DFT results

| Formula | Symmetry | Theory | Second-order elastic constant C33 [GPa] | Second-order elastic constant C44 [GPa] | VRH Poisson's ratio | Polycrystalline longitudinal elastic wave velocity vl [km/s] | S-wave velocity of the polycrystalline material [km/s] | Debye temperature ΘD from the average sound velocity [K] |
|---|---|---|---|---|---|---|---|---|
| Ba₃CaS₄ | P4/mmm | DFT (PBEsol) | 109.1 | 19.63 | 0.261 | 4.585 | 2.607 | 278.5 |